CdZn<sub>3</sub>Se<sub>3</sub>Te (space group Pmm2, no. 25)
functional: PET-OMat-S (machine-learned potential)
shear modulus (Hill average): 22.26 GPa
Young's modulus (Hill average): 57.95 GPa
Poisson's ratio (Hill average): 0.301
longitudinal speed of sound in a polycrystal: 3.861 km/s
transverse speed of sound in a polycrystal: 2.058 km/s
elastic Debye temperature: 229.4 K